formula	case	theory	remark	shortest Zn(adsorbate)–Pt(surface) bond length [angstrom]	Zn-Pt bond length to surface (max) [angstrom]	perpendicular height above the outermost heavy atom of the adsorbate-free substrate [angstrom]
Pt(111) (clean surface)	Zn atom (bonded to 3 Pt of the surface) of the adsorbed product of the step ZnEt* → Zn* + Et* (earlier: ZnEt2 dissociates at its bond to Et), adsorbed at a surface density of 0.94 × 10¹⁴ per cm²	r2SCAN+rVV10	the program warned about the relaxation's electronic state; the product may have lower forms	2.45	2.49	1.9